* MgZnSe2 [P-4m2], Ru on Mg's site, an ordered alloy, in the growth that favours it most, with chemical potentials relative to the elements of 0 eV for Ru and -2.12 eV for Mg: r2SCAN+rVV10 with HSE06 band edges (remark: an unsure finite-size correction; not checked against measurements) formation energy in the +3 charge state with the Fermi level at the valence band maximum 0.96 eV
* zinc orthostannate (Zn2SnO4) [P4_122, #91], W dopant on a Zn site (WZn), Wyckoff site 4a, coordination number 6 with O ligands, mean distance 2.13 Å, optimal growth conditions for this dopant, elemental-referenced chemical potentials -1.16 eV (W) and -0.48 eV (Zn): r2SCAN with HSE06 band edges (remark: a lower state may be missing; not checked against measurements) formation energy in the +2 charge state with the Fermi level at the valence band maximum -3.52 eV
* BiSbTe3 [P2/m, #10], Rh dopant on a Sb site (RhSb), ordered alloy, under the most favorable growth conditions for the defect, Δμ_Rh = -1.4 eV and Δμ_Sb = -0.27 eV relative to the elemental phases: r2SCAN+rVV10 with HSE06 band edges (remark: an unsure finite-size correction; the defect may not keep this charge in a larger cell; not checked against measurements) formation energy in the -1 charge state with the Fermi level at the valence band maximum 1.82 eV, formation energy in the -2 charge state with the Fermi level at the valence band maximum 2.62 eV
* rock-salt lead sulfide, Na interstitial (Na_{i}), best-case growth conditions for incorporation, μ_Na = -1.24 eV with the elemental standard state as zero: r2SCAN+rVV10 with HSE06 band edges + a hydrogenic model with r2SCAN's band mass (remark: a lower state may be missing; not checked against measurements) formation energy in the 0 charge state with the Fermi level at the valence band maximum 1.45 eV
* rhombohedral lanthanum aluminate, Ag interstitial (Ag_{i}), best-case growth conditions for incorporation, μ_Ag = 0 eV with the elemental standard state as zero: r2SCAN with HSE06 band edges (remark: a lower state may be missing; not checked against measurements) formation energy in the +3 charge state with the Fermi level at the valence band maximum 2.46 eV, formation energy in the +2 charge state with the Fermi level at the valence band maximum 3.64 eV, formation energy in the +1 charge state with the Fermi level at the valence band maximum 5.45 eV, formation energy in the 0 charge state with the Fermi level at the valence band maximum 10.56 eV, defect formation energy with E_F halfway between the VBM and CBM 8.11 eV
* MgZnO2 [Pmc2_1, #26], Pt interstitial (Pt_{i}), ordered alloy, at the chemical-potential limit that minimizes the defect formation energy, μ_Pt = 0 eV referenced to the element: r2SCAN with HSE06 band edges (remark: a lower state may be missing; an unsure finite-size correction; not checked against measurements) formation energy in the +4 charge state with the Fermi level at the valence band maximum -0.27 eV
* rhombohedral bismuth telluride [R-3m, #166], Ru dopant on a Bi site (RuBi), at the chemical-potential limit giving the lowest formation energy, Δμ(Ru) = -0.34 eV, Δμ(Bi) = 0 eV (elemental references): r2SCAN+rVV10 with HSE06 band edges (remark: the defect may not keep this charge in a larger cell; not checked against measurements) formation energy in the +3 charge state with the Fermi level at the valence band maximum 2.05 eV
* GeAsSe [Pnna, #52], P interstitial (P_{i}), each chemical potential set to the energy per atom of the pure element: HSE06 (remark: a lower state may be missing; the guest may have taken a host atom's site; not checked against measurements) formation energy in the +3 charge state with the Fermi level at the valence band maximum 0.44 eV, formation energy in the +1 charge state with the Fermi level at the valence band maximum 1.10 eV
* Zn4SeS3 [P-43m, #215], Sn dopant on a Se site (SnSe), chemically ordered alloy, elemental reservoirs (Δμ_i = 0 for all species): HSE06 (remark: not checked against measurements) formation energy in the -2 charge state with the Fermi level at the valence band maximum 9.63 eV
* B-niobium pentoxide, Co dopant on a Nb site (CoNb), at the chemical-potential limit giving the lowest formation energy, Δμ(Co) = -1.77 eV, Δμ(Nb) = -7.36 eV (elemental references): r2SCAN with HSE06 band edges (remark: not checked against measurements) formation energy in the +5 charge state with the Fermi level at the valence band maximum -1.95 eV, formation energy in the +4 charge state with the Fermi level at the valence band maximum -0.95 eV, formation energy in the +3 charge state with the Fermi level at the valence band maximum -0.25 eV, formation energy in the +2 charge state with the Fermi level at the valence band maximum 1.07 eV, formation energy in the +1 charge state with the Fermi level at the valence band maximum 2.08 eV, formation energy in the 0 charge state with the Fermi level at the valence band maximum 3.26 eV
* Ge4Se3S [P-1, #2], Co dopant on a Ge site (CoGe), ordered alloy, 2i site with mixed 1 S / 2 Se coordination, mean neighbour distance 2.53 Å, growth regime giving the lowest formation energy, Co and Ge chemical potentials of -0.9 and 0 eV referenced to the elemental phases: r2SCAN+rVV10 with HSE06 band edges (remark: not checked against measurements) formation energy in the 0 charge state with the Fermi level at the valence band maximum 1.53 eV, formation energy in the -1 charge state with the Fermi level at the valence band maximum 2.17 eV, defect formation energy with E_F halfway between the VBM and CBM 1.44 eV
* Al2SbAs [P-4m2, #115], Ge dopant on an As site (GeAs), ordered alloy, under the most favorable growth conditions for the defect, Δμ_Ge = 0 eV and Δμ_As = -1.22 eV relative to the elemental phases: r2SCAN+rVV10 with HSE06 band edges (remark: not checked against measurements) formation energy in the 0 charge state with the Fermi level at the valence band maximum 0.87 eV, formation energy in the -1 charge state with the Fermi level at the valence band maximum 0.98 eV, defect formation energy with E_F halfway between the VBM and CBM 0.32 eV
* cubic dysprosium oxide, Ba dopant on a Dy site (BaDy), Wyckoff site 8a, coordination number 6 with O ligands, mean distance 2.28 Å, optimal growth conditions for this dopant, elemental-referenced chemical potentials -4.64 eV (Ba) and -7.83 eV (Dy): r2SCAN with HSE06 band edges + a polaron self-interaction correction (remark: the guest's 4f shell is frozen; not checked against measurements) formation energy in the 0 charge state with the Fermi level at the valence band maximum 2.28 eV
* GaAl7N8 [Cm, #8], Li dopant on a Ga site (LiGa), ordered alloy, under the most favorable growth conditions for the defect, Δμ_Li = -0.56 eV and Δμ_Ga = -0.27 eV relative to the elemental phases: r2SCAN with HSE06 band edges (remark: not checked against measurements) formation energy in the -2 charge state with the Fermi level at the valence band maximum 7.73 eV, defect formation energy with E_F halfway between the VBM and CBM 2.50 eV
* GaAl3P4 [P-43m], K on Ga's site, an ordered alloy, in the growth that favours it most, with chemical potentials relative to the elements of -0.84 eV for K and -0.66 eV for Ga: r2SCAN with HSE06 band edges + a polaron self-interaction correction (remark: not converged with the cell's size; not checked against measurements) formation energy in the -1 charge state with the Fermi level at the valence band maximum 5.38 eV, defect formation energy with E_F halfway between the VBM and CBM 4.23 eV
* zinc-blende ZnS, Au dopant on a Zn site (AuZn), at the chemical-potential limit giving the lowest formation energy, Δμ(Au) = -0.26 eV, Δμ(Zn) = -1.97 eV (elemental references): r2SCAN with HSE06 band edges (remark: not checked against measurements) formation energy in the +1 charge state with the Fermi level at the valence band maximum 0.94 eV, formation energy in the -1 charge state with the Fermi level at the valence band maximum 2.66 eV, defect formation energy with E_F halfway between the VBM and CBM 0.97 eV